{"formula": "Ni2GaO4", "sg": "No. 227", "xc": "HSE06 hybrid DFT", "theoretical band gap [eV]": 0.0}